First-principles data

When the gas-phase silylation Ni(tmeda)Cl2 + SiH4 → Ni(tmeda)(SiH3)Cl + HCl (tmeda: tetramethylethylenediamine) is calculated with transition-state theory with Eckart tunneling on PW6B95-D3(BJ)//ωB97X-D3(BJ) (remark: not checked against measurements; needs a change of spin, so may be far slower), the log10(k∞/cm³ molecule⁻¹ s⁻¹) at 100 °C on the triplet surface is -33.9, the log10(k∞/cm³ molecule⁻¹ s⁻¹) at 200 °C on the triplet surface is -29.6, the log10(k∞/cm³ molecule⁻¹ s⁻¹) at 300 °C on the triplet surface is -26.7 and the log10(k∞/cm³ molecule⁻¹ s⁻¹) at 400 °C on the triplet surface is -24.6.
We ran transition-state theory with Eckart tunneling on PBE0-D3(BJ)//ωB97X-D3(BJ) on the gas-phase oxidative addition Rh(hfac)(CO)2 + SiH2Cl2 → RhH(SiHCl2)(hfac)(CO)2 (hfac: hexafluoroacetylacetonate) (remark: the same calculation in ωB97M-V missed its lab check on rates; may be far slower at low pressure) and found that its log10(k∞/cm³ molecule⁻¹ s⁻¹) at 100 °C is -21.6, its log10(k∞/cm³ molecule⁻¹ s⁻¹) at 200 °C is -20.3, its log10(k∞/cm³ molecule⁻¹ s⁻¹) at 300 °C is -19.4 and its log10(k∞/cm³ molecule⁻¹ s⁻¹) at 400 °C is -18.8.